First-principles data

crystal & symmetry & case & theory & remark & result & observed \\
\hline
O4 W1 Zn1 & P2/c, monoclinic & Ge replacing W, 1 in 4 & r²SCAN & - & total spin moment m$_s$ of the cell 2 μ_B; highest spin moment of any atom 0.749 μ_B & - \\
C2 Hf2 N3 Zr3(110) surface & I4/mmm, tetragonal & 9.2 Å film & HSEsol & - & calculated band-gap energy 0.00 eV & - \\
Co4 Fe1 Ir1(110) surface & Pmmm, orthorhombic & 8.2 Å film & HSEsol & not the ground state; doubtful: it includes the strain energy of another functional's geometry & surface energy γ 2.43 J/m² & - \\
N6 Y1 Zr5 & C2/m, monoclinic & - & GGA-PBEsol & - & minimum optical phonon frequency ω$_{min}$ at the Γ point (imaginary modes negative) 148.3 1/cm & - \\
C1 Ga1 V3 & Cmcm, orthorhombic & - & GGA-PBEsol & - & E$_f$ -0.48 eV atom⁻¹ & - \\
Ag1 Au4 Mn1(101) surface & P4/mmm, tetragonal & 9.4 Å film & r²SCAN & not the ground state; doubtful & D(E) averaged from about 0.2 eV below to about 0.2 eV above E$_F$ 0.351 states/eV per atom; degree of spin polarisation around E$_F$ -0.73 % & - \\
Mg2 N3 Ta1 & C2/m, monoclinic & Sn replacing Ta, 1 in 6 & r2SCAN+D3(BJ)-ATM & - & substitutional energy 5.92 eV & - \\
B2 N1 P1 & Pmc2$_1$, orthorhombic & - & PET-OMAD-S (machine-learned potential) & without LO-TO splitting & highest Γ-point phonon frequency 911 1/cm & - \\
Ba1 Ca1 Te4(100) surface & P4/nbm, tetragonal & 10.3 Å film & r²SCAN & - & surface energy γ 0.42 J/m² & - \\
Ge2 V3 W3 & R32, rhombohedral & - & GGA-PBEsol & - & E$_f$ -0.25 eV atom⁻¹ & - \\
Ba1 Ca1 La1 Sr1 Te4 & P2/m, monoclinic & - & HSE & - & D(E) averaged from about 0.4 eV below to about 0.4 eV above E$_F$ 0.286 states/eV per atom; G$_{VRH}$ 22.85 GPa; Hill Young's modulus E$_H$ 57.54 GPa; frequency of the highest optical mode at Γ in the computed cell 177.2 1/cm; ΔE$_{mix}$ vs. P2/m Ba$_2$CaLaTe$_4$ and P2/m Sr$_2$CaLaTe$_4$ 6.004 meV per atom; Poisson's ratio (Hill) 0.259 & - \\
Ba1 Mg6 Sn2 & P4/mmm, tetragonal & Al replacing Mg (14-fold site), 1 in 24 & GGA-PBEsol & - & D(E) averaged from about 0.4 eV below to about 0.4 eV above E$_F$ 0.367 states/eV per atom & - \\
Hf8C3N2 & C2/m & neutral Hf vacancy (next to 3 C and 1 N), 26-atom cell, from the pure elements & r²SCAN & - & formation energy 4.98 eV & - \\
O3 Sr1 Tc1 & Imma, orthorhombic & neutral vacancy on the O sublattice (6-fold site), 30-atom cell, from the pure elements & r²SCAN & - & formation energy 4.44 eV & - \\
Nb1 Pd6 Sc1 & P4/mmm, tetragonal & - & r²SCAN & - & D(E) averaged from about 0.4 eV below to about 0.4 eV above E$_F$ 0.428 states/eV per atom & - \\
Al2 O6 Sr3 & I4/mmm, tetragonal & - & rigid-ion Morse (force field) & - & second-order elastic constant C$_{44}$ 51.04 GPa; Poisson's ratio (Hill) 0.364; isotropic aggregate V$_P$ 5.926 km/s; S-wave velocity of the polycrystalline material 2.739 km/s; Debye temperature (elastic) 390.1 K & - \\
K1 O3 Ta1 & C2/c, monoclinic & neutral vacancy on the Ta sublattice (4-fold site), 40-atom cell, from the pure elements & r²SCAN & - & formation energy 12.22 eV & - \\
Co2 Ti1 V13 & Cm, monoclinic & far pair & TM & - & D(E) averaged from about 0.4 eV below to about 0.4 eV above E$_F$ 1.331 states/eV per atom & - \\
Au2 Co3 Ta2(0001) surface & R$\bar{3}$m, rhombohedral & 6.6 Å film & HISS & doubtful: it includes the strain energy of another functional's geometry & surface energy γ 0.09 J/m² & - \\
Al2 Ru5 Ta2 Ti1 & P4/mmm, tetragonal & - & r²SCAN & - & D(E) averaged from about 0.2 eV below to about 0.2 eV above E$_F$ 0.273 states/eV per atom & - \\
Ag1 Cl3 Co1 & Cmc2$_1$, orthorhombic & - & HISS & not the ground state & calculated band-gap energy 4.38 eV & - \\
Ge3Si8C & Cm & neutral Ge vacancy (next to 2 Ge and 2 Si), 36-atom cell & r²SCAN & - & D(E) averaged from about 0.4 eV below to about 0.4 eV above E$_F$ 0.102 states/eV per atom & - \\
Ca2 Ga3 Si1 Zn4 & P$\bar{4}$m2, tetragonal & - & HSE & doubtful & D(E) averaged from about 0.4 eV below to about 0.4 eV above E$_F$ 0.257 states/eV per atom & - \\
In2 Mg1 Se4(101) surface & I$\bar{4}$2m, tetragonal & 15.5 Å film & r²SCAN & - & E$_{vac}$ − E$_{CBM}$ 4.78 eV & - \\
Cr1 S3 Th1(001) surface & Pnma, orthorhombic & 11.7 Å film & HSE & not the ground state; doubtful: it includes the strain energy of another functional's geometry & surface energy γ 0.58 J/m² & - \\
L12 VPt$_3$ & - & - & HSE & - & D(E) averaged from about 0.4 eV below to about 0.4 eV above E$_F$ 0.454 states/eV per atom; degree of spin polarisation around E$_F$ 35.08 %; highest spin moment of any atom 1.878 μ_B & VPt3 (phase not stated): ordered moment = 1 μB (for V, 1.7 K, atomically ordered) \\
Mg1 S2 Zn1 & P$\bar{4}$m2, tetragonal & - & HSE & - & calculated widest band gap in the vicinity of the Fermi level 3.767 eV; calculated gap between the highest occupied and lowest unoccupied levels 3.767 eV & - \\
Al1 Cu1 Pt2 & I4/mmm, tetragonal & - & HSEsol & - & D(E) averaged from about 0.4 eV below to about 0.4 eV above E$_F$ 0.195 states/eV per atom & - \\
Cd1 Pd6 Pt2 Zn3 & I4mm, tetragonal & - & r²SCAN & - & V/N 14.8 Å^3/atom & - \\
Rh1 V8 & I4/mmm, tetragonal & neutral vacancy on the vanadium sublattice (next to 2 Rh and 6 V), 27-atom cell & vdW-DF3-opt2 & - & D(E) averaged from about 0.4 eV below to about 0.4 eV above E$_F$ 1.244 states/eV per atom & - \\
Hf3RhCu2Al3 & P31m & neutral Rh-on-Al antisite, 54-atom cell & r²SCAN & - & D(E) averaged from about 0.4 eV below to about 0.4 eV above E$_F$ 0.605 states/eV per atom & - \\
Ga1 S4 Ta4 Te4 & F$\bar{4}$3m, cubic & - & GGA-PBEsol & - & D(E) averaged from about 0.4 eV below to about 0.4 eV above E$_F$ 0.600 states/eV per atom & - \\